Simulation summary

Pb4CuO5 (P422) by r2SCAN meta-GGA => formation energy -1.03 eV/atom
CaCo2Ni3P3 (Cmcm) by r2SCAN meta-GGA => formation energy -0.73 eV/atom